Computed values

Within r2SCAN, RuPdPt6 in P4/mmm is found to have an energy of formation of 0.0 eV/atom.
Within r2SCAN, NaLa(SeO4)2 in P-1 is found to have an electron mass (at 20° from [110]) of 0.59 m_e, an electron mass (at 3° from c) of 0.68 m_e and an electron mass (at 12° from [1−10]) of 0.69 m_e.
elpasolite Rb2KGaF6 in Fm-3m was studied in r2SCAN, where its mean Bader basin volume (Rb) equals 26.3 Å³, its mean Bader basin volume (K) equals 17.2 Å³, its mean Bader basin volume (Ga) equals 6.4 Å³ and its mean Bader basin volume (F) equals 15.6 Å³.
Within r2SCAN, Sr$_2$InIrO$_6$ in Fm$\bar{3}$m is found to have an energy of formation of -2.0 eV/atom.
HfTa$_2$Se$_6$ in C2/m was studied in r²SCAN+rVV10, where its field gradient Vzz (Hf) equals -11.3 ×10²¹ V/m², its field gradient's asymmetry (Hf) equals 0.77, its quadrupole coupling size (Hf) equals 918 MHz, its highest NQR line (Hf) equals 184 MHz, its field gradient Vzz (Ta) equals -15.3 ×10²¹ V/m² and its field gradient's asymmetry (Ta) equals 0.38.
barium bismuth niobate in I4/mmm was studied in r2SCAN, where its hole mass (in the ab plane) equals 1.8 m_e.
Within r²SCAN + SOC, Ca$_2$AtBr$_3$ in R$\bar{3}$m is found to have a r2SCAN gap with the coupling of 3.45 eV.
Within HSE06, MnPa$_2$S$_5$ in Pbam is found to have a calculated band gap of 0.5 eV.